- zabuyelite (Li2CO3) (C2/c): r2SCAN nearest-neighbour bond length d(C–O) 1.27 angstrom, nearest-neighbour bond length d(Li–O) 1.89 angstrom
- orthorhombic BaZn₂(BO₃)₂ (#19): r2SCAN nearest-neighbour bond length d(B–O) 1.36 angstrom, nearest-neighbour bond length d(Zn–O) 1.93 angstrom, nearest-neighbour bond length d(Ba–O) 2.74 angstrom
- tetragonal MgCdZn₂S₄ (#121): r2SCAN nearest-neighbour bond length d(Zn–S) 2.35 angstrom, nearest-neighbour bond length d(Mg–S) 2.43 angstrom, nearest-neighbour bond length d(Cd–S) 2.53 angstrom
- La3Y5O12 (P1): r2SCAN nearest-neighbour bond length d(Y–O) 2.25 angstrom, nearest-neighbour bond length d(La–O) 2.35 angstrom
- monoclinic Y₂NiCoO₆ (#14): r2SCAN+U nearest-neighbour bond length d(Co–O) 1.88 angstrom, nearest-neighbour bond length d(Ni–O) 2.00 angstrom, nearest-neighbour bond length d(Y–O) 2.24 angstrom
- TaVO4 (P2/c): r2SCAN+U nearest-neighbour bond length d(Ta–O) 1.90 angstrom, nearest-neighbour bond length d(V–O) 2.00 angstrom
- gamma-SnF2 (P41212): r2SCAN nearest-neighbour bond length d(Sn–F) 2.08 angstrom
- orthorhombic Li₂MnSiO₄ (#31): r2SCAN+U nearest-neighbour bond length d(Si–O) 1.64 angstrom, nearest-neighbour bond length d(Li–O) 1.94 angstrom, nearest-neighbour bond length d(Mn–O) 2.06 angstrom
- HfZrS6 (Pm): r2SCAN+rVV10 shortest S–S distance 2.07 angstrom, nearest-neighbour bond length d(Hf–S) 2.58 angstrom, nearest-neighbour bond length d(Zr–S) 2.61 angstrom
- tetragonal EuHBr (#129): r2SCAN nearest-neighbour bond length d(Eu–H) 2.46 angstrom, nearest-neighbour bond length d(Eu–Br) 3.15 angstrom
- thiospinel NiRh₂S₄: r2SCAN nearest-neighbour bond length d(Ni–S) 2.19 angstrom, nearest-neighbour bond length d(Rh–S) 2.37 angstrom
- NaLiSe (Pnma): r2SCAN nearest-neighbour bond length d(Li–Se) 2.59 angstrom, nearest-neighbour bond length d(Na–Se) 2.92 angstrom
- RbAl(SO4)2 (P-3m1): r2SCAN nearest-neighbour bond length d(S–O) 1.45 angstrom, nearest-neighbour bond length d(Al–O) 1.87 angstrom, nearest-neighbour bond length d(Rb–O) 3.03 angstrom
- monoclinic Na(C₂H₅O₂N)(NO₃) (#9): r2SCAN nearest-neighbour bond length d(N–H) 1.02 angstrom, nearest-neighbour bond length d(C–H) 1.09 angstrom, nearest-neighbour bond length d(O–N) 1.25 angstrom, nearest-neighbour bond length d(C–O) 1.26 angstrom, nearest-neighbour bond length d(Na–O) 2.30 angstrom
- rhombohedral BaSn(BO₃)₂ (#148): r2SCAN nearest-neighbour bond length d(B–O) 1.38 angstrom, nearest-neighbour bond length d(Sn–O) 2.05 angstrom, nearest-neighbour bond length d(Ba–O) 2.72 angstrom
- orthorhombic Nd₂TiO₅: r2SCAN nearest-neighbour bond length d(Ti–O) 1.77 angstrom, nearest-neighbour bond length d(Nd–O) 2.36 angstrom